Simulation summary

SrCaBa2Zr4O12 [I4/mmm]; MACE-MPA-0 (machine-learned potential) (remark: doubtful: the cell and its end members may not have kept one structure); alloy formation enthalpy from the P4/mmm parent compounds SrBaZr2O6 and CaBaZr2O6: 0.252 meV/atom